Relaxed structures from a DFT study of interstitial H near the interface of amorphous SiO2 on β-Ga2O3(010)

They can include metastable forms and reference structures, such as a clean host or a free molecule. Learned potentials proposed many of the starting structures, and made any amorphous part.

A periodic cell (Ga128HO352Si80, charge +1), relaxed in HSE06:
561
Lattice="9.5114 11.2917 0 -14.9839 11.2917 0 0 0 24.9266" pbc="T T T"
O 1.219 3.103 0.121
O -1.524 14.385 0.127
O -2.305 2.737 0.439
O -3.499 5.129 0.353
O -5.04 14.03 0.437
O -6.223 16.426 0.358
Ga -5.52 5.106 0.533
Ga -2.491 6.74 0.511
O -4.636 10.506 0.533
O 7.629 10.504 0.529
Ga -8.253 16.387 0.534
Ga -5.215 18.037 0.501
Ga 0.226 4.546 0.569
Ga -2.513 15.836 0.565
Ga -10.869 12.197 0.682
Ga 1.383 12.195 0.671
O -7.645 7.035 0.788
O 4.606 7.038 0.795
O -3.857 8.076 0.796
O -8.243 9.617 0.814
O 4.005 9.618 0.807
O 3.384 12.646 0.824
O -8.868 12.656 0.832
O -9.731 15.473 0.786
O 2.531 15.459 0.785
O -6.582 19.37 0.789
O 1.128 6.101 0.903
O -1.609 17.389 0.902
O 0.508 8.79 0.993
Ga -6.669 10.402 0.997
Ga 5.586 10.392 0.993
Ga -14.401 11.232 1.017
Ga -2.148 11.223 1.007
O -12.762 11.962 1.031
O -0.511 11.96 1.017
O -2.218 20.073 0.98
Ga 2.887 6.418 1.221
Ga 0.147 17.712 1.219
O -1.512 6.82 2.073
O -4.246 18.116 2.07
O -0.716 4.144 2.168
Ga 0.41 7.452 2.22
Ga -9.335 9.555 2.231
Ga 2.915 9.554 2.224
O -2.239 9.804 2.197
O -3.458 15.438 2.163
Ga -2.328 18.746 2.219
O -4.974 21.099 2.2
O 0.009 1.193 2.32
O -5.322 5.911 2.279
O 1.797 10.964 2.349
O -2.729 12.48 2.306
Ga -10.527 15.13 2.309
Ga 1.724 15.132 2.307
O -8.056 17.198 2.28
Ga -2.49 3.418 2.386
Ga -6.585 7.228 2.399
Ga 5.668 7.224 2.402
O 6.34 8.949 2.37
O -5.909 8.951 2.377
O -10.452 10.964 2.364
Ga -7.889 12.847 2.411
Ga 4.363 12.846 2.401
O -11.201 13.424 2.381
O 1.046 13.426 2.372
O -7.145 14.533 2.383
O 5.109 14.532 2.383
Ga -5.232 14.715 2.384
O 3.166 5.149 2.513
O -9.81 7.727 2.506
O 2.436 7.727 2.506
Ga -3.982 9.094 2.499
O -6.625 11.504 2.515
O 5.624 11.501 2.509
Ga -13.093 13.069 2.478
Ga -0.851 13.078 2.451
O 0.436 16.444 2.51
Ga -6.715 20.387 2.494
Ga 0.281 4.317 3.735
O -2.999 4.835 3.744
Ga -2.368 6.58 3.721
Ga -1.082 9.95 3.708
Ga -2.461 15.616 3.726
O -5.739 16.128 3.74
Ga -5.108 17.874 3.715
Ga -3.82 21.241 3.713
Ga -1.01 0.904 3.788
O -2.217 2.278 3.828
O 1.531 2.985 3.85
Ga -5.005 4.591 3.753
O 0.87 6.07 3.846
O 0.033 8.515 3.792
O -8.285 9.654 3.844
O 3.961 9.652 3.838
Ga -3.749 12.197 3.776
O -4.956 13.57 3.821
O -1.21 14.281 3.826
Ga -7.745 15.882 3.755
O -1.866 17.365 3.841
O -2.703 19.808 3.789
O 4.731 6.949 3.93
O -7.516 6.95 3.93
O -3.636 7.904 3.868
Ga -6.467 10.229 3.945
Ga 5.781 10.229 3.94
O -4.421 10.454 3.878
O 7.823 10.454 3.877
O -12.705 11.703 3.901
O -0.459 11.707 3.885
Ga -10.676 11.985 3.887
Ga 1.569 11.992 3.864
O -8.863 12.619 3.933
O 3.384 12.62 3.921
O -9.567 15.298 3.892
O 2.684 15.299 3.89
O -6.379 19.195 3.862
Ga 2.877 6.342 4.005
Ga 0.14 17.639 4.006
O -0.045 1.103 5.348
Ga -2.523 3.456 5.347
O -0.693 4.065 5.281
O -5.226 5.72 5.341
O -1.452 6.742 5.311
Ga 0.37 7.369 5.346
O -2.045 9.727 5.305
O -2.782 12.394 5.336
Ga -0.956 13.02 5.318
Ga -5.263 14.748 5.343
O -3.435 15.357 5.269
O -7.967 17.007 5.345
O -4.196 18.034 5.306
Ga -2.37 18.662 5.349
O -4.79 21.018 5.304
Ga -6.465 7.066 5.437
Ga 5.781 7.064 5.439
O -9.893 7.641 5.416
O 2.353 7.637 5.42
O -5.893 8.852 5.386
O 6.345 8.852 5.382
Ga -3.887 9.116 5.389
Ga -9.266 9.404 5.362
Ga 2.979 9.402 5.354
O -10.503 10.755 5.403
O 1.737 10.751 5.379
Ga -7.847 12.751 5.446
Ga 4.399 12.757 5.434
Ga -13.197 13.01 5.35
O -11.217 13.287 5.388
O 1.029 13.291 5.375
O -7.223 14.496 5.351
O 5.026 14.5 5.351
Ga -10.582 15.05 5.419
Ga 1.664 15.058 5.414
Ga -6.629 20.408 5.386
O 3.158 5.121 5.452
O -6.645 11.367 5.463
O 5.592 11.367 5.459
O 0.422 16.418 5.452
O -2.275 2.208 6.808
O 1.544 2.884 6.836
Ga 0.328 4.247 6.792
Ga -5.016 4.504 6.849
O -3.015 4.737 6.819
Ga -2.463 6.51 6.836
O -3.656 7.901 6.844
Ga -3.786 12.155 6.848
O -5.007 13.501 6.805
O -1.201 14.195 6.796
Ga -2.423 15.559 6.782
O -5.753 16.025 6.813
Ga -5.209 17.803 6.83
O -6.408 19.191 6.839
Ga -1.049 0.862 6.86
O 0.904 6.003 6.898
O 0.123 8.488 6.917
O -8.291 9.56 6.922
O 3.944 9.56 6.92
Ga -1.054 9.889 6.852
Ga -6.44 10.127 6.918
Ga 5.802 10.125 6.912
O -4.404 10.402 6.891
O 7.831 10.405 6.885
O -12.689 11.654 6.9
O -0.443 11.665 6.891
Ga -10.712 11.911 6.924
Ga 1.53 11.916 6.881
O -8.895 12.498 6.936
O 3.343 12.507 6.921
Ga -7.753 15.785 6.853
O -1.839 17.305 6.886
O -2.62 19.779 6.906
Ga -3.798 21.172 6.854
Ga 2.922 6.277 6.968
O -7.459 6.862 6.964
O 4.784 6.862 6.968
O -9.601 15.212 6.973
O 2.647 15.221 6.967
Ga 0.18 17.58 6.972
Ga -0.975 13.012 8.242
Ga -2.506 3.331 8.31
O -0.678 3.961 8.295
Ga -3.908 9.081 8.347
Ga -13.201 12.967 8.291
O -7.236 14.37 8.325
O 5.008 14.375 8.323
Ga -5.237 14.627 8.308
O -3.406 15.245 8.293
Ga -6.65 20.377 8.344
O -0.018 0.987 8.381
O -5.145 5.677 8.383
O -1.488 6.646 8.403
Ga 0.353 7.234 8.413
O -9.905 7.59 8.421
O 2.333 7.589 8.44
O -5.915 8.82 8.409
O 6.318 8.819 8.403
O -2.04 9.623 8.394
O -6.675 11.327 8.433
O 5.547 11.321 8.427
O -2.746 12.268 8.37
O 1.003 13.313 8.444
O -7.877 16.964 8.382
O -4.235 17.928 8.391
Ga -2.387 18.535 8.427
O -4.798 20.926 8.388
O 3.16 5.077 8.457
Ga -6.419 7.005 8.502
Ga 5.84 7.001 8.498
Ga -9.302 9.353 8.455
Ga 2.937 9.363 8.454
O -10.519 10.733 8.486
O 1.721 10.75 8.462
Ga -7.931 12.659 8.487
Ga 4.311 12.667 8.471
O -11.227 13.276 8.476
O 0.407 16.381 8.461
Ga -10.53 15.057 8.601
Ga 1.714 15.1 8.591
O -5.653 15.849 9.749
O -2.141 2.096 9.822
O 1.434 2.741 9.815
Ga 0.263 4.132 9.83
O -2.924 4.557 9.754
O -3.731 7.798 9.761
O -4.873 13.382 9.819
O -1.309 14.052 9.782
Ga -2.467 15.474 9.83
O -6.477 19.088 9.756
Ga -4.88 4.354 9.866
O 0.892 5.856 9.916
Ga 2.941 6.27 9.946
Ga -2.55 6.378 9.886
Ga -1.075 9.702 9.945
Ga -6.464 10.129 9.869
Ga 5.78 10.128 9.863
O -4.414 10.346 9.889
O 7.804 10.355 9.868
Ga -3.711 12.025 9.922
Ga 8.533 12.021 9.933
Ga 1.444 12.057 9.882
Ga -7.608 15.642 9.869
O -1.847 17.184 9.92
Ga -5.278 17.677 9.885
Ga -3.82 20.987 9.946
O -7.459 6.873 9.991
O 4.806 6.875 9.998
O -8.315 9.594 9.981
O 3.911 9.592 9.993
O -12.715 11.467 9.973
O -0.44 11.455 9.999
Ga -10.787 11.968 9.975
O -8.969 12.489 10.008
O 3.27 12.494 9.994
Ga 0.15 17.581 9.97
O -2.803 19.51 10.02
O -0.076 8.195 10.087
O -9.453 15.402 10.066
O 2.789 15.401 10.064
Ga -0.977 12.94 11.223
O -7.113 14.369 11.216
O 5.119 14.369 11.217
Ga -2.527 3.165 11.297
O 3.497 5.04 11.329
O -9.872 7.54 11.324
O 2.386 7.497 11.325
Ga -4.128 8.742 11.301
Ga -13.223 12.905 11.266
Ga -5.248 14.464 11.294
O 0.755 16.333 11.328
Ga -6.863 20.036 11.297
O -0.654 3.82 11.425
Ga -6.94 5.736 11.357
O -5.001 5.707 11.383
O -2.312 9.541 11.41
O -11.391 13.149 11.416
O 0.862 13.142 11.403
O -3.377 15.093 11.416
Ga -9.66 17.017 11.364
O -7.736 16.989 11.392
O -5.092 20.87 11.385
Ga 0.613 7.02 11.501
O -5.941 9.161 11.511
O 6.3 9.163 11.502
O -6.839 11.406 11.49
O 5.392 11.406 11.49
O 0.055 0.811 11.595
Ga 3.084 9.141 11.601
Ga -9.193 9.194 11.583
O -2.641 12.082 11.589
Ga -8.004 12.842 11.56
Ga 4.228 12.842 11.555
Ga -2.156 18.438 11.645
O -2.384 6.18 11.693
O -5.127 17.462 11.688
O -10.645 10.362 11.819
O 1.563 10.191 11.922
Ga -11.533 14.789 12.187
Ga 0.714 14.791 12.186
O 1.634 3.172 12.536
Si -3.828 6.231 12.468
Si -2.268 10.742 12.497
O -1.094 14.429 12.527
Si -6.558 17.529 12.474
Si -4.998 22.047 12.495
Si -6.701 10.17 12.581
Si 5.556 10.172 12.578
O -2.802 19.775 12.712
Si 0.283 4.115 12.777
O 0.534 5.688 12.786
O -4.104 7.761 12.83
Si -2.437 15.405 12.768
O -2.136 16.95 12.752
O -6.858 19.055 12.823
O -2.42 2.303 12.892
O -0.003 8.326 12.903
O -12.967 11.056 12.866
O -5.143 13.587 12.884
O -8.101 9.544 12.977
O 4.16 9.536 12.991
Si -11.72 9.93 12.985
O -0.73 10.941 12.953
O 3.155 12.834 12.984
O -9.084 12.851 12.981
O -7.149 6.241 13.116
O 5.079 6.252 13.116
Si 0.543 9.919 13.113
H -0.085 7.79 13.706
O -3.256 10.424 13.682
O -10.395 15.043 13.729
O 1.855 15.035 13.723
O -5.958 21.721 13.704
O -3.727 5.281 13.763
O -5.842 10.658 13.831
O 6.431 10.656 13.817
O -6.462 16.589 13.776
O -0.393 3.467 14.081
O -3.112 14.745 14.07
Si -9.247 13.838 14.195
Si 2.992 13.83 14.195
Si -1.724 2.553 14.305
Si -4.449 13.846 14.297
Si -10.435 16.682 14.324
Si 1.811 16.68 14.321
O -11.215 9.977 14.518
O 0.996 9.932 14.636
O -7.897 14.585 14.551
O 4.344 14.57 14.561
Si -4.485 10.876 14.661
Si 7.783 10.872 14.661
O 3.001 5.55 14.812
O 0.267 16.83 14.798
O -1.445 1.121 15.023
Si -3.959 4.258 14.984
O -4.178 12.411 15.02
Si -6.684 15.554 14.985
O -2.658 3.393 15.309
O -5.384 14.686 15.3
O 2.342 13.096 15.45
O -9.885 13.109 15.455
O -6.721 5.435 15.572
O 1.28 7.482 15.63
O -9.46 16.739 15.576
O -1.449 18.782 15.598
Si -11.015 9.106 15.862
O -4.569 9.926 15.944
O 7.672 9.93 15.947
Si 1.253 9.085 15.989
Si 2.34 6.306 16.098
Si -0.405 17.62 16.065
O -4.309 5.005 16.359
O -5.211 7.415 16.421
O -7.046 16.279 16.37
O -7.931 18.699 16.408
O -9.605 9.552 16.505
O -7.082 9.248 16.562
O 5.178 9.222 16.614
O 2.665 9.537 16.586
Si -5.618 5.889 16.66
O -8.654 7.108 16.726
Si -8.346 17.176 16.662
O 3.586 7.093 16.771
Si -5.522 8.941 16.797
Si 6.75 8.927 16.807
O -12.131 9.465 16.975
Si -10.334 13.295 16.981
Si 1.909 13.282 16.983
O 1.637 5.247 17.118
O 0.125 9.437 17.069
O 0.397 12.731 17.08
O -11.855 12.771 17.062
O -1.088 16.555 17.102
Si 3.83 8.63 17.234
Si -8.445 8.659 17.165
O 1.978 14.84 17.418
O -10.261 14.854 17.417
O -9.386 12.465 17.989
O 2.87 12.453 17.979
O -6.128 5.583 18.166
O -8.866 16.889 18.169
O 0.826 1.863 18.308
O -1.907 13.129 18.313
O -1.696 2.097 18.38
O -5.299 9.107 18.366
O 6.996 9.076 18.374
O -4.433 13.374 18.38
O -3.43 10.915 18.491
O 8.816 10.932 18.472
Si -12.636 12.675 18.472
Si -0.384 12.664 18.493
O -6.983 13.27 18.527
O 5.267 13.259 18.531
Si -12.275 9.666 18.577
Si -1.624 16.755 18.644
O -0.508 5.371 18.748
Si 1.1 5.452 18.663
Si -0.03 9.659 18.671
Si -9.689 15.62 18.741
Si 2.556 15.611 18.739
O -3.232 16.664 18.737
O -8.543 8.633 18.784
O 3.711 8.601 18.848
Si -0.488 1.184 18.92
Si -3.227 12.463 18.928
O 1.602 6.95 18.958
O -12.7 11.16 18.968
O -0.438 11.161 19.031
O -1.122 18.245 18.96
O -3.914 19.941 19.035
O -1.199 8.65 19.081
Si -2.955 2.637 19.226
Si -8.441 13.024 19.181
Si 3.807 13.013 19.179
Si -5.688 13.933 19.22
O -2.829 4.241 19.324
O -5.552 15.535 19.311
O -10.922 9.435 19.427
Si -4.407 9.952 19.375
Si 7.868 9.956 19.37
O 1.325 9.412 19.509
O -11.864 13.616 19.523
O 0.39 13.621 19.523
Si -9.883 8.215 19.603
O -8.871 14.532 19.611
O 3.374 14.52 19.607
Si 2.359 8.181 19.652
O -10.867 16.087 19.733
O 1.388 16.086 19.736
O 1.628 4.433 19.809
O -1.104 15.727 19.791
Si -4.404 16.537 19.847
Si -1.68 5.239 19.861
O -2.428 6.628 20.118
O -5.146 17.932 20.097
Si 3.01 3.741 20.306
Si -2.157 8.193 20.277
O -3.571 8.925 20.266
Si 0.272 15.04 20.303
Si -4.853 19.495 20.25
O -6.258 20.247 20.268
O -5.324 10.83 20.366
O 6.934 10.823 20.356
O -8.52 12.01 20.422
O 3.72 11.995 20.416
O -0.554 1.14 20.554
O -3.294 12.432 20.561
O -5.68 13.401 20.749
O 6.57 13.391 20.754
O -9.579 7.842 21.126
O 2.65 7.774 21.166
Si -4.787 12.129 21.199
Si 7.468 12.12 21.196
O -0.985 4.824 21.277
O -3.722 16.118 21.27
O -1.453 8.585 21.669
O -4.155 19.87 21.653
Si -9.223 11.678 21.847
Si 3.013 11.658 21.839
O -10.737 12.221 21.835
O 1.505 12.222 21.829
O -11.754 14.689 21.868
O 0.486 14.692 21.866
O 3.205 10.084 22.143
O -9.008 10.113 22.174
Si -9.375 8.586 22.538
Si 2.861 8.564 22.555
Si -1.129 4.205 22.745
O -4.898 11.871 22.738
O 7.361 11.857 22.735
Si -3.867 15.497 22.737
O -0.256 2.853 22.839
Si -11.543 13.297 22.769
Si 0.702 13.299 22.764
O -2.991 14.146 22.838
O -2.714 3.846 22.945
O -5.452 15.138 22.943
O -8.435 12.521 22.973
O 3.814 12.476 22.973
O -13.065 12.738 22.967
O -0.819 12.737 22.966
O -8.155 7.736 23.236
Si -1.881 8.713 23.202
Si -4.602 20.002 23.182
O 4.097 7.74 23.251
O -10.706 8.434 23.441
O -3.418 9.306 23.386
O -6.144 20.591 23.37
O 1.534 8.419 23.464
Si 0.77 2.107 23.846
Si -1.971 13.393 23.845
O -1.907 7.272 23.867
O -0.851 9.706 23.947
O -4.633 18.564 23.854
O -3.579 20.997 23.935
O -5.87 6.259 24.049
O -0.813 5.018 24.101
O -3.551 16.308 24.096
O -8.6 17.551 24.057
Si -6.945 7.424 24.224
Si 5.311 7.425 24.233
O -10.906 13.494 24.207
O 1.345 13.494 24.199
O -6.017 8.798 24.291
O 6.241 8.8 24.294
Si -3.236 3.736 24.442
Si -7.964 12.883 24.427
Si 4.289 12.864 24.418
O 4.769 14.438 24.379
O -7.48 14.458 24.398
Si -5.965 15.036 24.443
O -0.142 0.883 24.514
Si -11.532 9.434 24.465
Si 0.708 9.433 24.475
O -10.697 10.774 24.477
O 1.548 10.769 24.467
O -2.882 12.165 24.507
Ga -4.778 12.254 24.465
Ga 7.474 12.252 24.462
Si -4.448 9.106 24.582
Si -7.169 20.398 24.573
O -6.642 11.967 24.784
O 5.615 11.956 24.781
